{"formula": "amorphous InGaZnO4 of low density (4.75 g/cm³)", "case": "Ga atom (neighbours O at 1.84, 1.86 and 1.87 Å; H at 1.57 Å; nearest metal Zn at 3.14 Å; 1.57 Å from the defect) at an O vacancy holding one H (charge -1; as H on metal; the missing O was bonded to 2 In, 1 Ga and 1 Zn; nearest metals Zn at 2.1 Å, Ga at 2.2 Å, In at 2.6 Å, Ga at 3.2 Å and In at 3.2 Å)", "xc": "r2SCAN meta-GGA", "remark": "such values missed their lab check; a learned potential made the glass; it may ionize in a larger cell; metals trap two of the electrons, and in HSE06 such forms are almost never as stable as charge +1; includes a lasting rearrangement of the glass", "⁷¹Ga C_Q [MHz]": -15.6, "asymmetry η_Q of the quadrupole coupling tensor": 0.62}